Calculated properties

| Formula | Symmetry | Case | Theory | Remark | Result |
|---|---|---|---|---|---|
| Pb2SnSTe2 | P3m1 | - | r²SCAN | doubtful: the cell may not be fully relaxed | unit cell dimension c 10.90 Å |
| tantalum tungsten titanium carbide (Ta5WTiC7) | R3m | Nb_Ta defect (site 5 of 5), with 5% niobium | r²SCAN | doubtful: the cells may differ in a second way, such as a distortion that only some of them made, so their differences needn't come from the stated change | unit cell dimension c 53.72 Å; volumetric strain based on volume per atom 0.171 % |
| chalcopyrite silver gallium selenide | - | Ge_Se defect, with 25% germanium | HSE | - | unit cell dimension c 10.85 Å; average distance from the impurity site to the 4 nearest atoms 2.532 Å; volumetric strain based on volume per atom -4.999 % |
| Nb5Te4 | I4/m | N substituting for Te, 1 in 12 | r²SCAN | - | unit cell dimension c 3.816 Å; average distance from the impurity site to the 6 nearest atoms 2.436 Å; volumetric strain based on volume per atom 2.652 % |
| O1-NiO2 | P-3m1 | Zr substituting for Ni, 1 in 9 | r²SCAN+D3(BJ) | doubtful | unit cell dimension c 4.502 Å |
| barium strontium magnesium oxide (Ba2SrMgO) | P4/mmm | K_Ba defect, 1 in every 12 substituted | r²SCAN | - | unit cell dimension c 5.133 Å; average distance from the impurity site to the 2 nearest atoms 3.084 Å; volumetric strain based on volume per atom -0.056 % |
| platinum tin antimonide (Pt9Sn2Sb) | P4/mmm | Al_Pt defect (site 2 of 4), 1 in every 18 substituted | GGA-PBEsol | - | unit cell dimension c 12.53 Å; average distance from the impurity site to the 12 nearest atoms 2.808 Å; volumetric strain based on volume per atom 0.942 % |
| Cu-Al compound Cu4Al3 | R-3 | Zn_Cu defect (next to 7 Al and 7 Cu), with 12.5% zinc | GGA-PBEsol | - | unit cell dimension c 5.163 Å; average distance from the impurity site to the 14 nearest atoms 2.769 Å; volumetric strain based on volume per atom 3.028 % |
| MgAg2SiS4 | Fmm2 | - | HSE | - | unit cell dimension c 11.64 Å; crystal density 3.776 g cm⁻³; ⟨d_NN⟩ 2.283 Å; avg. distance from Mg to its 4 NNs 2.481 Å |
| K2IBr3 | C2/m | - | GGA-PBEsol | doubtful | unit cell dimension c 12.47 Å; angle between the a and c axes of the conventional cell 110.2 deg |
| strontium tantalum oxide (SrTa4O11) | P6322 | Se_O defect (site 2 of 3), 1 in every 22 substituted | HSE | - | unit cell dimension c 12.30 Å; average distance from the impurity site to the 2 nearest atoms 2.500 Å; volumetric strain based on volume per atom 3.466 % |
| palladium telluride (Pd3Te2) | Cmcm | Cd_Pd defect (9-fold site), with 16.7% cadmium | r²SCAN | doubtful | unit cell dimension c 7.994 Å |
| KH4F5 | I41/a | Se_F defect (3-fold site), 1 in every 20 substituted | GGA-PBEsol | doubtful | unit cell dimension c 13.42 Å; volumetric strain based on volume per atom 7.722 % |
| potassium iodate | R3c | - | GGA-PBEsol | doubtful | unit cell dimension c 15.50 Å |
| AgCdHgBSe4 | I-4 | - | r²SCAN | doubtful: two programs disagree under PBEsol | unit cell dimension c 11.41 Å |
| Mg-Sc-Ir compound MgSc3Ir2 | P4/mmm | Cd_Mg defect, 1 in every 4 substituted | r²SCAN | doubtful | unit cell dimension c 11.61 Å |